Calculated properties

Q: What does r²SCAN give for Ga₂In₂Au₄Ca₃ (P3̄m1)?
A: The number of 5d electrons per gold atom in filled states is 9.7, the DOS-weighted average of E − EF over occupied Au 5d states is -4.84 eV, the number of 5s electrons per indium atom in filled states is 1.4, the DOS-weighted average of E − EF over occupied In 5s states is -5.27 eV, the number of 5p electrons per indium atom in filled states is 2.2 and the DOS-weighted average of E − EF over occupied In 5p states is -2.98 eV.

Task: estimate the r2SCAN+U result for CeAc2NiO6 (C2/m).
Answer: number of 5d electrons per cerium atom in filled states 1.4, band center ε_5d − E_VBM of occupied Ce states -3.21 eV, number of 4f electrons per cerium atom in filled states 0.9, band center ε_4f − E_VBM of occupied Ce states -1.72 eV, number of 3d electrons per nickel atom in filled states 8.2 and band center ε_3d − E_VBM of occupied Ni states -2.73 eV

Task: estimate the r²SCAN result for SnCu₂La (P6₃/mmc).
Answer: number of 5s electrons per tin atom in filled states 1.4, DOS-weighted average of E − EF over occupied Sn 5s states -7.64 eV, number of 5p electrons per tin atom in filled states 3.3 and DOS-weighted average of E − EF over occupied Sn 5p states -2.49 eV

Q: What does r²SCAN give for Y2W2O7(TeO3)2 (P-1)?
A: The number of 4d electrons per yttrium atom in filled states is 1.1, the band center ε_4d − E_VBM of occupied Y states is -3.25 eV, the number of 5d electrons per tungsten atom in filled states is 3.1, the band center ε_5d − E_VBM of occupied W states is -4.35 eV, the number of 5s electrons per tellurium atom in filled states is 1.4 and the band center ε_5s − E_VBM of occupied Te states is -7.85 eV.

Q: What does r²SCAN give for Ca3Fe2Cu2As4 (P2/c)?
A: The number of 3d electrons per iron atom in filled states is 6.6, the DOS-weighted average of E − EF over occupied Fe 3d states is -3.22 eV, the number of 3d electrons per copper atom in filled states is 9.8, the DOS-weighted average of E − EF over occupied Cu 3d states is -3.29 eV, the number of 4s electrons per arsenic atom in filled states is 1.7 and the DOS-weighted average of E − EF over occupied As 4s states is -11.36 eV.

Q: What does r2SCAN+rVV10 give for C₃₀H₄₆ (P1̄)?
A: The number of 2p electrons per carbon atom in filled states is 3.2, the band center ε_2p − E_VBM of occupied C states is -4.80 eV, the number of 1s electrons per hydrogen atom in filled states is 0.7 and the band center ε_1s − E_VBM of occupied H states is -4.82 eV.

Q: What does r2SCAN+rVV10 give for La2RhSe (Cmcm)?
A: The number of 5d electrons per lanthanum atom in filled states is 2.0, the DOS-weighted average of E − EF over occupied La 5d states is -2.79 eV, the number of 4f electrons per lanthanum atom in filled states is 0.2, the DOS-weighted average of E − EF over occupied La 4f states is -2.26 eV, the number of 4d electrons per rhodium atom in filled states is 8.3 and the DOS-weighted average of E − EF over occupied Rh 4d states is -2.42 eV.

Q: What does r2SCAN+U give for PuCrGa₂O₈ (Cmmm)?
A: The number of 6d electrons per plutonium atom in filled states is 1.5, the band center ε_6d − E_VBM of occupied Pu states is -4.42 eV, the number of 5f electrons per plutonium atom in filled states is 4.7, the band center ε_5f − E_VBM of occupied Pu states is -2.21 eV, the number of 2p electrons per oxygen atom in filled states is 4.7 and the band center ε_2p − E_VBM of occupied O states is -3.23 eV.